Task: estimate the PBEsol result for the (110) face of BaAu₂ (I4₁/amd) (4.7 Å film) (remark: doubtful: the k-mesh, or the interpolation on it, may be too coarse).
Answer: density of states N(E) averaged over approximately EF ± 0.2 eV 0.250 states/eV per atom

Task: estimate the HSE06 result for the neutral V(Te) defect in ScTe (P4/nmm) (32-atom cell, Sc-rich) (remark: doubtful: it includes the strain energy of another functional's geometry).
Answer: ΔEf 0.94 eV